sodalite-type Li4Al3Ge3O12Br, 300 K | r²SCAN | lattice component of thermal conductivity (κ_l) 7.1 W/m-K | κ_lat without phonon-isotope scattering 7.1 W/m-K | lattice thermal conductivity at a grain size of 100 nm 3.5 W/m-K | phonon thermal diffusivity 3.4 mm²/s | C_V/V 2.07 MJ/(m³ K) | anharmonic phonon linewidth as a percentage of phonon frequency (weighted by heat capacity) 1.6
Cu2CdGeTe4 (space group I-42m), at 300 K | r²SCAN+rVV10 | lattice component of thermal conductivity (κ_l) 4.9 W/m-K | κ_lat without phonon-isotope scattering 5.0 W/m-K | lattice thermal conductivity at a grain size of 100 nm 2.5 W/m-K | phonon thermal diffusivity 3.4 mm²/s | C_V/V 1.42 MJ/(m³ K) | anharmonic phonon linewidth as a percentage of phonon frequency (weighted by heat capacity) 1.7